When an ordered alloy with aluminum at a site fraction x = 1/4 on the gallium sublattice of GaAs (F-43m) (charge-neutral Ga3AlAs4 cell with P-43m symmetry, sheared on the (111) plane in the [11-2] direction, remaining stresses relaxed to zero) is calculated with DFT (r2SCAN), the elastic strain energy per atom at a shear strain of 42% is 288.6 meV per atom, the elastic strain energy per atom at a shear strain of 45.5% is 320.5 meV per atom and the elastic strain energy per atom at a shear strain of 49% is 350.6 meV per atom. We ran ωB97M-V//r²SCAN+rVV10 on SiMe4 adsorbed on hydroxylated anatase TiO2(001), with 4.7 terminal OH per nm² (associative (non-dissociative) adsorption at 0.78 nm⁻²) (remark: not checked against measurements; the real surface's reconstruction is left out) and found that its adsorption energy E_ads (negative = exothermic) is -0.48 eV. When the reaction pyrrole → NC4H4* + H* (by N-H scission) on non-crystalline Al2O3 with 7.2 surface OH groups per square nanometer (in-plane cell area 1.11 nm²) is calculated with optB88-vdW//r²SCAN+rVV10 (remark: r2SCAN+rVV10 missed its lab check on barriers; one patch of a glass that a learned potential made; the slab has a lower form), the ETS relative to the separated reactants is 0.41 eV. We ran hybrid DFT (HSE06) on F on O's site in amorphous InGaZnO4 of low density (4.75 g/cm³) (at an O site originally bonded to Ga at 1.88 Å, Zn at 2.01 Å, In at 2.26 Å, In at 2.45 Å, Fermi level at the conduction band minimum, against ½F2 and ½O2) (remark: a learned potential made the glass; not checked against measurements; one site in one model) and found that its defect formation energy, q = +1 is -0.64 eV and its defect formation energy, q = -1 is -0.56 eV. We ran r²SCAN+rVV10 on tetrakis(dimethylamido)zirconium adsorbed on a full inhibitor layer of butanethiol (bound by BuSH → C4H9S* + ½ H2; 5.6 per nm²), less one molecule per cell, on bare TiN(100) surface (in-plane cell area 1.78 nm²) (remark: its electronic state is in doubt; the reference layer relaxed to a lower form) and found that its shortest distance from the molecule's N to an inhibitor's H is 2.60 Å, its height of the precursor's Zr relative to the undisturbed layer's topmost non-H atom is 3.2 Å and its Bader net charge of the adsorbate is 0.02 e. We ran transition-state theory on optB88-vdW//r²SCAN+rVV10 on MoO2Cl2 adsorbed on a full inhibitor layer of butanal (bound by butanal → C4H7O* + H*; 3.8 per nm²) on bare C54-TiSi2(001) slab (in-plane cell area 1.57 nm²) (remark: not checked against measurements; other bonds change too; the reference layer relaxed to a lower form; the slab has a lower form; with estimated vibrations) and found that its Ea(molecular desorption, 400 °C) in the Arrhenius rate law is 1.80 eV, its log10(k_des/s⁻¹) for molecular desorption at 250 °C is 0.5, its log10(k_des/s⁻¹) for molecular desorption at 400 °C is 4.4 and its log10(k_des/s⁻¹) for molecular desorption at 550 °C is 6.8. We ran r²SCAN+rVV10//rev-vdW-DF2 on the reaction Ti(CH3CH(CH3)O)4* → Ti(CH3CH(CH3)O)3(CH3C(CH3)O)* + H* on Al-terminated Al3Ti(110) (remark: this method puts whole depositions too far uphill) and found that its reaction energy E_rxn, non-interacting separate adsorbates is 0.59 eV. When the reaction Mg (adatom) + In (top layer) → Mg (top layer) + In (adatom) (incorporation of an adatom) on bare InN(10-10) surface (in-plane supercell area 1.61 nm²) is calculated with r²SCAN+rVV10 (remark: not checked against measurements), the incorporation energy (negative if favorable) is -1.18 eV.